First-principles data

Sr₂Sb₂O₂S₃ (C2/m) ((001) plane strained biaxially by +2.4%, remaining dimensions unchanged) was studied in PBEsol+D3, where its strain energy E_s equals 10.46 meV per atom and its mean biaxial stress (tension positive) equals 3.113 GPa.